Calculated properties

Ba2Mg5Ag5 (space group Pmmm) | WC | formation energy -0.25 eV/atom
orthorhombic MoTa3 (space group Pmma) | DFT (LDA) (remark: doubtful: it includes the strain energy of another functional's geometry) | formation energy -0.08 eV/atom
monoclinic Co6FeHf2 (space group C2/m) | DFT-PBEsol | formation energy -0.27 eV/atom
Zr2BN (space group Cmcm) | DFT-PBEsol | formation energy -1.38 eV/atom